transition-state theory on HSE06-D3(BJ)//r2SCAN+rVV10 gives the reaction BH3(g) → BH2* + H* (dissociative adsorption) at the two atoms of one dimer (bare Ge and bare Ge) on clean Ge(001)-2x1 with its in-plane lattice constant changed by −1.5% (cell cross-section 2.48 nm² parallel to the surface) (remark: r2SCAN+rVV10 missed its lab check on barriers) a log10 of the rate constant of crossing the barrier in s⁻¹ (from the adsorbed state, 300 °C) of 12.0 and a log10 of the rate constant of crossing the barrier in s⁻¹ (from the adsorbed state, 400 °C) of 12.2. transition-state theory on r2SCAN+rVV10 gives the etch step (*Si)SiH3 + *Ge-H → *Si + *Ge + SiH4(g) (SiH4 leaving, with a neighbour's H; once the site has reacted with 2 H2) on Si<sub>0.5</sub>Ge<sub>0.5</sub>(100)(2×1) with two H per dimer (one on each atom) (Si center with initial d(Si–H) = 1.48, 1.48, 1.49 Å and d(Si–Si) = 2.35 Å, breaking the 2.35 Å bond, cell area 1.22 nm²) (remark: this method missed its lab check on barriers; one random arrangement of the alloy) a log10 of the rate constant of crossing the barrier in s⁻¹ (25 °C) of -14.4, a log10 of the rate constant of crossing the barrier in s⁻¹ (250 °C) of -1.9 and a log10 of the rate constant of crossing the barrier in s⁻¹ (600 °C) of 4.7. transition-state theory on HSE06-D3(BJ)//r2SCAN+rVV10 predicts that the reaction N-H* + Si2Cl6 → N-Si(SiCl3)Cl2* + HCl (first ligand exchange; SiCl3 = trichlorosilyl) on β-Si<sub>3</sub>N<sub>4</sub>(0001) surface with 6.0 NH<sub>2</sub>/nm² and 6.0 NH/nm² (cell cross-section 1.50 nm² parallel to the surface) (remark: r2SCAN+rVV10 missed its lab check on barriers) has a log10 of the rate constant of crossing the barrier in s⁻¹ (from the adsorbed state, 300 °C) of 7.7 and a log10 of the rate constant of crossing the barrier in s⁻¹ (from the adsorbed state, 400 °C) of 8.5. transition-state theory on RPBE//r2SCAN+rVV10 gives the etch step *AlF + *F → AlF2(g) (the Al is an adatom, and takes F from the terrace) on (111) surface of aluminum carrying 0.9 F per nm² on the terrace (simulation cell with a 1.10 nm² cross-section parallel to the surface) (remark: not checked against measurements; the products lie above the transition state; the saddle may be that of another motion) a log10 of the rate constant of crossing the barrier in s⁻¹ (from the start of the path, 25 °C) of 11.5, a log10 of the rate constant of crossing the barrier in s⁻¹ (from the start of the path, 250 °C) of 11.8 and a log10 of the rate constant of crossing the barrier in s⁻¹ (from the start of the path, 600 °C) of 12.0. transition-state theory on r2SCAN+rVV10 gives the reaction H* + H* → H2(g) (recombinative desorption) at an atom of a step's edge and the lower terrace's nearest (C-H and Si-H) on vicinal 4H-SiC(0001) surface with bilayer steps and H termination (cell cross-section 2.62 nm² parallel to the surface) (remark: this method missed its lab check on barriers) a log10 of the rate constant of crossing the barrier in s⁻¹ (1100 °C) of 1.4, a log10 of the rate constant of crossing the barrier in s⁻¹ (1350 °C) of 3.5 and a log10 of the rate constant of crossing the barrier in s⁻¹ (1600 °C) of 5.1. transition-state theory on rev-vdW-DF2//r2SCAN+rVV10 predicts that the reaction O-H* + Si(OEt)4 → O-Si(OEt)3* + EtOH (first ligand exchange) on hydroxylated α-cristobalite SiO<sub>2</sub>(101) with 4.9 single silanols per nm² (cell cross-section 1.63 nm² parallel to the surface) (remark: r2SCAN+rVV10 missed its lab check on barriers) has a log10 of the rate constant of crossing the barrier in s⁻¹ (from the adsorbed state, 100 °C) of -3.4, a log10 of the rate constant of crossing the barrier in s⁻¹ (from the adsorbed state, 200 °C) of -0.1, a log10 of the rate constant of crossing the barrier in s⁻¹ (from the adsorbed state, 300 °C) of 2.1 and a log10 of the rate constant of crossing the barrier in s⁻¹ (from the adsorbed state, 400 °C) of 3.6. transition-state theory on ωB97M-V//r2SCAN+rVV10 gives the reaction O-H* + MoO2Cl2 → O-MoO2Cl* + HCl (first ligand exchange) on GaN(0001), with OH on three in four of the top Ga atoms and H2O on the rest (1.05 nm² cell) (remark: r2SCAN+rVV10 missed its lab check on barriers; a higher saddle may lie on the way; a lower path may exist; other bonds change too; the polar slab has an unscreened field) a log10 of the rate constant of crossing the barrier in s⁻¹ (from the adsorbed state, 400 °C) of 0.2. transition-state theory on ωB97M-V//r2SCAN+rVV10 predicts that the reaction O-H* + O-Hf(C5H5)(NMe2)2* → (O)2Hf(C5H5)(NMe2)* + HNMe2 (later ligand exchange; following O-H* + HfCp(NMe2)3 → O-Hf(C5H5)(NMe2)2* + HNMe2; the grafted Hf is bonded to two O of the surface) on hydroxylated monoclinic ZrO2(-111), with 4.5 bridging OH per nm² (1.33 nm² cell) (remark: r2SCAN+rVV10 missed its lab check on barriers) has a log10 of the rate constant of crossing the barrier in s⁻¹ (100 °C) of 6.9, a log10 of the rate constant of crossing the barrier in s⁻¹ (200 °C) of 8.0, a log10 of the rate constant of crossing the barrier in s⁻¹ (300 °C) of 8.8 and a log10 of the rate constant of crossing the barrier in s⁻¹ (400 °C) of 9.3. transition-state theory on rev-vdW-DF2//r2SCAN+rVV10 predicts that the reaction SiH3CH3(g) → SiH2CH3* + H* (dissociative adsorption; SiH2CH3 goes to the P atom and H to the Si atom) at the two atoms of one dimer (bare Si and bare P) on adsorbate-free Si(001)-(2×1) (cell cross-section 2.36 nm² parallel to the surface) (remark: r2SCAN+rVV10 missed its lab check on barriers) has a log10 of the rate constant of crossing the barrier in s⁻¹ (from the adsorbed state, 800 °C) of 10.5. transition-state theory on HSE06-D3(BJ)//r2SCAN+rVV10 predicts that the reaction O-H* + Hf(NMe2)4 → O-Hf(NMe2)3* + HNMe2 (first ligand exchange) on hydroxylated h-La<sub>2</sub>O<sub>3</sub>(0001) with 10.0 OH/nm² (cell cross-section 1.20 nm² parallel to the surface) (remark: r2SCAN+rVV10 missed its lab check on barriers; the products lie above the transition state) has a log10 of the rate constant of crossing the barrier in s⁻¹ (from the adsorbed state, 100 °C) of 8.8, a log10 of the rate constant of crossing the barrier in s⁻¹ (from the adsorbed state, 200 °C) of 9.6, a log10 of the rate constant of crossing the barrier in s⁻¹ (from the adsorbed state, 300 °C) of 10.0 and a log10 of the rate constant of crossing the barrier in s⁻¹ (from the adsorbed state, 400 °C) of 10.4. transition-state theory on r2SCAN+rVV10 predicts that the etch step *AlF + *N + HF(g) + H2O(g) → *AlF-F + *N-H + H2O(g) (HF splitting its H-F bond over AlF and N, with H2O as the proton's relay) on AlN(10-10) with each surface Al terminated by one F and each surface N by one H (computational cell spanning 0.93 nm² in the surface plane) (remark: not checked against measurements; the products lie above the transition state) has a log10 of the rate constant of crossing the barrier in s⁻¹ (from the adsorbed state, 25 °C) of -25.5, a log10 of the rate constant of crossing the barrier in s⁻¹ (from the adsorbed state, 250 °C) of -10.1 and a log10 of the rate constant of crossing the barrier in s⁻¹ (from the adsorbed state, 600 °C) of -1.9. transition-state theory on RPBE//r2SCAN+rVV10 predicts that the etch step (*Si)2SiF2 + HF(g) + HF(g) → (*Si)SiF3 + *SiH + HF(g) (HF breaking the Si-Si back bond, with a second HF as the proton's relay; once the site has reacted with 1 HF) on Si(111) covered by 1 ML H (one per top Si atom) (simulation cell with a 1.15 nm² cross-section parallel to the surface) (remark: r2SCAN+rVV10 missed its lab check on barriers) has a log10 of the rate constant of crossing the barrier in s⁻¹ (from the adsorbed state, 25 °C) of -12.6.